Computed values

According to r²SCAN+rVV10 with HSE06 band edges, Mn_Al in cubic AlSb (at the allowed chemical potentials that minimize its formation energy) has a formation energy with Fermi level at valence band top (charge 0) of 1.22 eV.
According to r²SCAN with HSE06 band edges, O_i in TaAlO4 (C2/m) (at the allowed chemical potentials that minimize its formation energy) (remark: further charges may be stable) has a formation energy with Fermi level at valence band top (charge +1) of 0.88 eV.
According to r²SCAN with HSE06 band edges, Mo on V's site in Ba5V3O12F (P63/m) (in the growth that favours it most) has a formation energy with Fermi level at valence band top (charge +1) of -3.80 eV, a formation energy with Fermi level at valence band top (charge 0) of 0.55 eV and a formation energy with Fermi level at valence band top (charge -1) of 5.83 eV.
At the r²SCAN with HSE06 band edges level, Nb_Ti in Sr2TiO9P2 (Cc) (at the allowed chemical potentials that minimize its formation energy) (remark: further charges may be stable) shows a formation energy with Fermi level at valence band top (charge +1) of -3.59 eV, a formation energy with Fermi level at valence band top (charge 0) of 0.24 eV and a formation energy with Fermi level at valence band top (charge -1) of 5.55 eV.